DFT results

monoclinic Ir3Rh3Al8 in Pm, #6; PBEsol; formation energy: -0.83 eV/atom